- hydroxylated monoclinic HfO2(-111) slab carrying 2.3 bridging and 2.3 terminal OH groups per square nanometer, band of the Mo-O stretch of OH bonded to Mo (one mode per cell) at the reacting site after the step O-MoO2Cl* + H2O → O-MoO2(OH)* + HCl (earlier: MoO2Cl2 binds at O-H and loses Cl as HCl), computational cell 1.3 nm² in area: r²SCAN+rVV10 (remark: such values missed their lab check in r2SCAN+rVV10; the product may have lower forms) harmonic wavenumber 724 cm⁻¹, harmonic frequency ω of the deuterated analog (D for H) 705 cm⁻¹
- bare Ir(111), ordered monolayer of the amine C10H6F17N (R-NH2 → RNH2*, R = 1H,1H,2H,2H-perfluorodecyl), 3.14 molecules per nm², 2 per cell: BEEF-vdW on rev-vdW-DF2 geometries (remark: not checked against measurements) bare-substrate work function 5.72 eV
- ordered GeSe0.75S0.25 (P-1), barium-on-germanium substitution, chemically ordered alloy, 2i lattice site, coordination shell of 1 S and 2 Se with mean radius 2.53 Å: r²SCAN+rVV10 with HSE06 band edges only stable charge state 0.00 e
- the reaction CH3NH* → CH3N* + H* on Mo/Si-terminated tetragonal MoSi2(110): optB88-vdW//rev-vdW-DF2 (remark: the same calculation in rev-vdW-DF2 missed its lab check) intrinsic activation energy of the surface step, from the adsorbed reactant 1.03 eV
- amorphous mixed oxide of indium, gallium and zinc in the atomic proportions 1:4:1, Ga atom (bonded to 4 O at 1.80 to 1.87 Å) (the higher in coupling of 2 such), defect-free, melt-quenched sample 6: r²SCAN (remark: such values missed their lab check; a learned potential made the glass) gallium-71 quadrupolar coupling C_Q 18.1 MHz, asymmetry parameter of the nuclear quadrupole interaction 0.22
- Al(N(CH3)2)F* on Al-terminated NiAl(100): RPBE//rev-vdW-DF2 (remark: the same calculation in rev-vdW-DF2 missed its lab check) E_form (ref. Al(s), CH4(g), NH3(g), HF(g), H2(g)) -0.58 eV
- gas-phase dissociation BPhCl2 → BPhCl + Cl: B2GP-PLYP-D3(BJ)//ωB97X-D3(BJ) (remark: not checked against measurements) energy required to break the bond at T = 0 K 5.17 eV
- clean RuO2(110), ordered monolayer of the thiol C4H10S (R-SH → RS* + H*, R = butyl, H* on a surface anion), 2.55 molecules/nm², 1 per cell: BEEF-vdW on rev-vdW-DF2 geometries (remark: this kind of calculation missed its lab check; r2SCAN+rVV10's magnetism here may be an artefact; such changes were mostly too negative; without spin, though the layer may be magnetic) change in work function after coating (Δφ) -0.83 eV
- SiO2(101) (α-cristobalite, single SiOH: 4.9 nm⁻²), N atom (in C7H14HfN3; bonded to H, N and Hf; accepting an H bond from O, donating an H bond to O) of the adsorbed product of the step O-Hf(C5H5)(NMe2)2* + N2H4 → O-Hf(C5H5)(NMe2)(NHNH2)* + HNMe2 (earlier: HfCp(NMe2)3 binds at O-H and loses NMe2 as HNMe2), areal coverage of 0.61 per square nanometer: HSE06 ΔSCF on r²SCAN+rVV10 geometries (remark: its lab check passed, but had no case like this; the product may have lower forms) binding energy Eb of the nitrogen 1s level with respect to the vacuum level of the surface without adsorbates (calibrated to one measured line) 404.62 eV
- zinc blende GaP, gallium antisite on the phosphorus site, charge -1, spin 1/2, about Cs symmetry, nucleus: P with 4 Ga at 2.36 to 2.37 Å, 3.9 Å from the atom with the most spin, mean of 2 alike: DD-PBE0 on HSE06 geometries Voronoi spin population of the atom 0.054 electrons
- substitutional Zn at the Si site 5.1 Å below the Si/Ti-terminated Ti5Si3(0001) surface: rev-vdW-DF2 signed vertical distance of Zn above the clean slab's top atoms -5.10 angstrom, off-site relaxation distance of zinc 0.03 angstrom, distance between Zn and the closest Ti atom 2.59 angstrom, distance between Zn and the closest Si atom 2.94 angstrom, Bader effective charge of Zn -1.25 e, greatest distance moved by a host atom 0.07 angstrom
- cleavage of the Si–H bond in the Si(GeH3)3–H cluster model of SiGe by NH2O⁻ in aqueous solution, 3 additional explicit H₂O, etchant at 1 mol L⁻¹, associative reaction path: PBE0-D3(BJ)/SMD//B3LYP-D4 (remark: this method missed its lab check) G(reactant complex) − G(separated reactants) at 25 °C 28.5 kJ/mol, ΔG(separated reactants → intermediate adduct) at 25 °C 10.7 kJ/mol, G(TS2) − G(separated reactants) for the Si–H bond-breaking and H-transfer step at 25 °C 74.5 kJ/mol, Gibbs free energy of the product complex relative to the separated reactants at 25 °C -24.6 kJ/mol
- Al3Sc (Pm-3m), L1_2 structure, uniaxial tension along [221], all other stress components relaxed: PBEsol (remark: the same calculation in r2SCAN missed its lab check) ideal tensile strength σ_ideal at the first Cauchy stress maximum 11.8 GPa
- 3C-SiC, cobalt-on-silicon substitution, neutral charge state, 1 unpaired electron, defect concentration 1 × 10²⁰ cm⁻³: r²SCAN + T-matrix and Boltzmann transport (remark: this method missed its lab check; leaves out scattering by the defect's spin or reorientation; rough, as its spin state depends on the k-points; rough, as a distortion around the defect is nearly unstable) average rate of phonon scattering by defects at 2 THz 2400 ns⁻¹, average rate of phonon scattering by defects at 3 THz 360 ns⁻¹, average rate of phonon scattering by defects at 4 THz 190 ns⁻¹, average rate of phonon scattering by defects at 6 THz 230 ns⁻¹, average rate of phonon scattering by defects at 8 THz 170 ns⁻¹, average rate of phonon scattering by defects at 12 THz 88 ns⁻¹
- rutile SnO2, nickel-on-tin substitution, M_tot = 3 μ_B at q = -1, M_tot = 2 μ_B at q = -2: HISS (remark: the spin is unsure; such values missed their lab check) emission linewidth at 0 K for electron capture by the -1 charge state 0.55 eV, 0 K emission peak width (FWHM) for capture of a VBM hole by the -2 charge state 0.55 eV
- hydrolysis of the Ge–O bond in the SiGe cluster model GeH2(SiH3)-OH by H2O in aqueous solution, in neat water with 3 additional explicit waters, associative route: ωB97M-V/SMD//B3LYP-D4 (remark: this method missed its lab check) reactant complex (RC) electronic energy relative to infinitely separated reactants -28.2 kJ/mol, electronic energy ΔE of transition state 1 (2 hydrogen transfers and Ge–O bond formation) referenced to the free reactants 61.3 kJ/mol, electronic energy of the intermediate adduct with respect to the isolated reactants 62.3 kJ/mol, electronic energy of TS2 (Ge–O bond cleavage and 2 H transfers) relative to separated reactants 61.5 kJ/mol, Eel(product complex) − Eel(separated reactants) -28.9 kJ/mol